At the HSE06 level, C on O's site next to Ge on Ga's site in β-Ga2O3 (space group C2/m) (charge 0, spin 1/2, on the Ga site with 4 O at a mean 1.84 Å and the O site with 3 Ga at a mean 1.87 Å, about C1 symmetry, nucleus: O with 3 Ga at 1.85 to 1.94 Å, 2.75 Å from the atom with the most spin) shows a ¹⁷O principal hyperfine coupling constant (smallest in magnitude) of -21.1 MHz, an oxygen-17 hyperfine interaction tensor eigenvalue with the middle absolute value of -21.2 MHz, a principal component of A(¹⁷O) with the largest absolute value of -43.8 MHz and a core-polarisation term of the isotropic ¹⁷O HFCC of 5.90 MHz.
At the rev-vdW-DF2 level, the surface-bound H atom on a slab of RuAl(110) with Al and Ru in the top layer (weakest-bound H at 10.5 atoms/nm² (8/cell), most stable site, others still adsorbed) shows a perpendicular height of hydrogen measured from the outermost atoms of the clean surface of 1.36 angstrom, a H–Ru NN distance of 1.64 angstrom, a nearest-neighbor H–H distance between this atom and the rest of the layer of 2.16 angstrom and a partial charge on H from Bader analysis of -0.24 e.
At the GGA-PBEsol level, intermetallic CoFe (space group Pm-3m, #221) (sheared along [-1-11] on (112), cell otherwise free to relax) shows a volumetric strain at a shear strain of 1.4% of 0.0 %, a volumetric strain at a shear strain of 3.5% of 0.0 %, a volumetric strain at a shear strain of 7% of 0.0 %, a volumetric strain at a shear strain of 10.5% of 0.0 %, a volumetric strain at a shear strain of 14% of 0.0 % and a volumetric strain at a shear strain of 17.5% of -0.1 %.
According to r²SCAN, an O atom (bonded to 4 In at 2.13 to 2.40 Å) in amorphous In-Ga-Zn-O (In:Ga:Zn = 4:1:1) (no defects, quench #6) (remark: such values missed their lab check; a learned potential made the glass) has a ¹⁷O quadrupole coupling C_Q (eQV_zz/h) of -1.71 MHz and an EFG asymmetry parameter η of 0.84.
At the r2SCAN + one-dimensional multiphonon theory with HSE06 coupling level, nitrogen-site phosphorus neighboring interstitial gallium in wurtzite GaN (spin state with total moment 0 μB for defect charge +3 and 1 μB for defect charge +2, metastable form of the defect at charge +2) (remark: one charge is never the lowest (negative U); other routes probably dominate; the repulsion is overstated; such values missed their lab check badly, and real capture can be far faster) shows a hole capture cross section by direct multiphonon emission at 300 K for the defect in charge state +2 of 6.7e-23 cm².
At the HISS level, the dangling orbital on indium coordinated by two As and one O in the vicinity of the interface that HfO2 forms with the In-terminated (001) surface of InAs (0.3 Å into the InAs from interface 1, the upper cation-terminated (001) face of InAs against HfO2, total charge 0, reaction: among the atoms of In• + HF, a step that breaks As-In and F-H and forms As-H) (remark: one path at one site in one model; the start was held apart, and is no minimum; the path dips below its start; not checked against measurements) shows a relative energy of the initial state (zero: separated neutral dangling bond and HF gas molecule) of 0.00 eV.
At the ωB97M-V//ωB97X-D3(BJ) level, the gas-phase dissociation Cu(MeCp)2⁻ → Cu(MeCp) + MeCp⁻ (remark: not checked against measurements) shows a fragmentation energy at 0 K of 2.42 eV.
At the harmonic transition-state theory on RPBE//rev-vdW-DF2 level, the decomposition of surface-bound (CH3)3CNH2 to surface-bound (CH3)3CNH and H on Mo(110) with 10.7 coadsorbed CO per nm² (periodic surface cell of 1.12 square nanometres) (remark: may be too fast, as any rise to the separated fragments isn't counted) shows a 200 °C forward rate constant, log10(k/s⁻¹) of -24.9, a 300 °C forward rate constant, log10(k/s⁻¹) of -18.7, a 400 °C forward rate constant, log10(k/s⁻¹) of -14.4 and a decadic logarithm of the reactive sticking coefficient at 300 °C in the absence of blocking by the layer of -35.2.
According to r2SCAN+rVV10, the reaction AsH3(g) → AsH2* + H* (dissociative adsorption; AsH2 goes to the Ga atom and H to the As atom) at two bonded surface atoms (bare Ga and bare As) on clean GaAs(111)A-(2×2) surface (1.66 nm² simulation cell) has a QTAIM (Bader) charge of the reacting Ga atom at the transition state of 0.69 e and a QTAIM (Bader) charge of the reacting H atom at the transition state of 0.00 e.
At the RPBE ΔSCF on r2SCAN+rVV10 geometries level, a surface Cu atom (bonded to 11 Cu, and to Mo of the adsorbate; 1.1 Å below the adsorbate-free surface's top heavy atom) beside the adsorbed product of the step MoCl5 → MoCl4* + Cl* on Cu(110) (clean surface) (coverage 0.93 × 10¹⁴ cm⁻²) (remark: its lab check passed, but had no case like this; the product may have lower forms) shows a Cu 2p3/2 BE (vs. EF, one-point calibration to experiment) of 932.69 eV and a Cu 2p3/2 binding energy shift relative to the substrate peak of -0.12 eV.
At the r2SCAN+rVV10 level, the antipolar Pbca phase of HfO2 with 12.5% of the cations replaced by Gd, another 6.25% by Si and 3.12% of the O atoms removed for charge compensation (zero pressure, one Hf26Gd4Si2O62 SQS) shows an effective coordination number (ECN) of O of 3.1 and a mean bond length at O sites of 2.083 angstrom.
According to RPBE on rescaled PBEsol geometries, the (320) surface of WSi2 (C11b structure, unreconstructed, vicinal to (110)) (remark: not checked against measurements) has a work function φ of 4.35 eV.
At the optB88-vdW on rev-vdW-DF2 geometries level, an ordered monolayer of the carboxylic acid C7H6O2 (R-COOH → RCOO* + H*, R = phenyl, H* on a surface anion) on bare (001) surface of the monoclinic polymorph of ZrO2 (molecules packed at 3.73 per nm², 1 to a cell) (remark: not checked against measurements; the surface may rebuild to a lower form; includes a rearrangement of the surface) shows a reaction energy per molecule relative to the uncoated surface and gas-phase molecules (negative = favorable) of -2.80 eV.
At the HSE06-D3(BJ)//r2SCAN+rVV10 level, the etch step (*C)3Si• + Br2(g) → (*C)3SiBr + Br(g) (the dangling bond taking Br from Br2) on 4H-SiC(0001) slab whose top-layer Si atoms are each capped with a single H (lateral cell size: 0.98 nm²) (remark: not checked against measurements; on the hexagonally stacked one of this polytype's two terraces; without the halogen atom's spin-orbit coupling) shows an E(separated products) − E(separated reactants) of -2.12 eV and an adsorbed product complex energy with respect to the isolated reactants of -2.47 eV.
According to dielectric-dependent range-separated hybrid r2SCAN, Co adatom on a freestanding 1T-phase SnS2 monolayer has a ground-state charge for electron chemical potential at midgap of 1 e, an upper limit of the stable charge-state range of 1 e and a most negative stable charge state of 0.00 e.
At the GGA-PBEsol level, cleavage through a sheet of Al on Fe sites in the (100) plane of Fe (space group Im-3m) (3.22 Al per nm² or 1 per 4 primitive cells of the plane, neutral cell, cut between atomic planes 1.39 Å apart) (remark: not checked against measurements) shows an energy per unit cross-sectional area to cleave into two relaxed surfaces of 5.69 J/m^2.
According to rev-vdW-DF2, SiCl2I* dissociation into SiCl2* + I* on ScSi(010) (Sc/Si termination, c < a < b setting) (remark: further bonds break past the saddle) has a dTS(Si-I), breaking bond of 3.38 angstrom, an imaginary frequency of the transition state (magnitude, rigid slab) of 36 cm-1, a Bader charge on the adsorbate in the transition state (net) of -1.22 e and a ZPE correction to the forward barrier of 0.00 eV.
At the PBE0-D3(BJ)/SMD//B3LYP-D4 level, the oxidative attack of H2O2 together with HCl on the Si–Si bond of the silicon model cluster Si(SiH3)3-SiH3 in water (3 extra explicit H2O, preassociated etchant at 1 mol/L, concerted oxidation) (remark: this method missed its lab check) shows a Gibbs energy of activation at 25 °C taken as the largest increase from the reactants or any preceding minimum of 120.5 kJ/mol and a log10 of the reaction rate per bond in 1/s from the Eyring equation at 25 °C with the preassociated etchant complex at 1 M of -8.3.
According to B3LYP-D4/C-PCM, the aqueous cleavage of the Si-O bond of SiF2-O in the ring SiF2O(SiH2O) (a cluster model of strained SiO2) by F⁻ (plus 3 explicit H2O, etchant conc. 1 M, proceeding associatively) (remark: this method missed its lab check; rough, as its top isn't a saddle) has a Gibbs energy change at 25 °C on going from the structure at the foot of the ωB97M-V barrier to the one at its top of 32.0 kJ/mol.
According to DD-r2SCAN, yttrium-site antimony in cubic Y2O3 (Y sublattice position coordinated by 6 O atoms, mean separation 2.28 Å, total spin magnetization 1 μB (charge state -1), 0 μB (charge state -2)) (remark: one charge is never the lowest (negative U)) has a (1-/2-) charge transition level above the VBM of 4.94 eV and a (1-/2-) charge transition level below the CBM of 1.87 eV.
At the HSE06 level, gallium-site chromium in GaAl3P4 (gallium aluminum phosphide) (space group P-43m, #215) (ordered alloy) (remark: this method missed its lab check) shows a max. stable charge state q of 1 e.
According to r²SCAN, Cl on O's site in amorphous In-Zn oxide (In:Zn = 1:2) (at an O site originally bonded to Zn at 1.95 Å, Zn at 2.03 Å, In at 2.12 Å, In at 2.51 Å, Fermi level at the conduction band minimum, against ½Cl2 and ½O2) (remark: a learned potential made the glass; not checked against measurements; one site in one model) has an E_form, charge state +1 of 0.33 eV.
At the rev-vdW-DF2//r2SCAN+rVV10 level, the reaction H2S(g) → SH* + H* (dissociative adsorption) at facing atoms of two dimer rows (bare Si and bare Si) on 2×1 reconstruction of the clean Si(001) surface (2.36 nm² simulation cell) (remark: not checked against measurements; a state with two lone dangling bonds may have a lower, spin-polarized form) shows a reaction energy relative to the separated reactants of -2.03 eV.
According to HSE06, the arsenic-vacancy–hydrogen complex near the interface of Al2O3-capped cation-terminated In0.5Ga0.5As(001) (7.9 Å into In0.5Ga0.5As from interface 1 (cation-terminated top (001) face of In0.5Ga0.5As, in contact with Al2O3)) (remark: one site in one model; shallow levels aren't counted) has a preferred charge state in the p-type limit (Fermi level at the In0.5Ga0.5As VBM) of 2 e and a favored charge state under n-type-limit conditions, EF = EC of In0.5Ga0.5As of 0.00 e.
At the ωB97X-D3(BJ) level, the transition state of the gas-phase ligand exchange In(CH3)3 + TiCl4 → In(CH3)2Cl + Ti(CH3)Cl3 (singlet path) shows an In-C distance (breaking bond) of 2.19 angstrom, a Mayer bond order of the breaking In–C bond of 0.86, a Ti-Cl distance (breaking bond) of 2.23 angstrom, a Mayer bond order of the breaking Ti–Cl bond of 0.99, a length of the forming In–Cl bond of 2.75 angstrom and a Mayer bond order between the bond-forming In and Cl atoms of 0.19.
At the HSE06 on r2SCAN geometries level, an O atom (bonded to 4 Zn; 2.64 Å from the defect) at interstitial H (charge -1; as H on metal; nearest metals Zn at 1.7 Å, Zn at 1.7 Å, Zn at 2.1 Å, Zn at 2.6 Å and In at 3.1 Å) in amorphous In-Zn oxide (In:Zn = 1:5) (remark: such values missed their lab check; a learned potential made the glass; usually not the lowest form at this charge) shows a ¹⁷O quadrupole coupling C_Q (eQV_zz/h) of -1.37 MHz.
According to DD-PBE0 on HSE06 geometries, silicon-site hafnium neighboring silicon-site tin in alpha-quartz SiO2 (charge +1, spin 1/2, about C1 symmetry, nucleus: Si with 4 O at 1.60 to 1.62 Å, 4.67 Å from the atom with the most spin) has an atomic spin population (Voronoi partitioning) of 0.000 electrons.
According to PBEsol ΔSCF on r2SCAN+rVV10 geometries, an F atom (in F5W; bonded to W, and to Ti of the surface; one of 4 alike) of the adsorbed product of the step WF6 → WF5* + F* on pristine TiN (100) facet (coverage 0.86 × 10¹⁴ cm⁻²) (remark: its lab check passed, but had no case like this; the program warned about the relaxation's electronic state; the product may have lower forms) has a F 1s BE (vs. EF, one-point calibration to experiment) of 685.13 eV.
At the r2SCAN+rVV10 level, perovskite BaZrO3 with 6 Hf for Zr in 8 formula units (one quasi-random cell, stress-free, space group P4/mmm, pseudocubic axes a ≤ b ≤ c) (remark: this method missed its lab check) shows a soft-mode frequency ωs in the a direction of 114 cm-1, a wavenumber of the soft transverse optical phonon polarised along b of 114 cm-1, a frequency of the c-polarised soft phonon of 111 cm-1, a soft-mode share of the a-axis lattice permittivity of 0.33, a relative contribution of the soft mode to the lattice dielectric constant along b of 0.33 and a soft-mode share of the c-axis lattice permittivity of 0.26.
At the GGA-PBEsol level, the band of the symmetric C-H stretch of CH3 bonded to N (2 modes per cell) at the reacting site after the step SiMe3* → SiMe2* + Me* (earlier: SiMe3(NMe2) dissociates at its bond to NMe2) on bare Al(111) (1.1 nm² cell) (remark: such values missed their lab check in r2SCAN+rVV10; the product may have lower forms) shows an intensity-weighted mean harmonic frequency of 2889 cm-1.
At the r2SCAN+rVV10//rev-vdW-DF2 level, Ir(CH2CHCH2)3 on CH2CHCH2/Ir(111) at a precoverage of 1.9 CH2CHCH2/nm² (periodic surface cell of 1.61 square nanometres) (remark: the same calculation in rev-vdW-DF2 missed its lab check on clean surfaces) shows an adsorption energy, with more negative values meaning stronger binding of -1.41 eV.
At the B3LYP-D4/C-PCM level, the first reaction intermediate formed when H3PO4 breaks the Si-O bond of SiF3-OSiH3 (a model cluster for SiO2) in water (no further explicit waters, etchant at 1 mol/L, associative path; at this point: adduct) shows a distance between the central Si and the leaving O of 1.660 angstrom.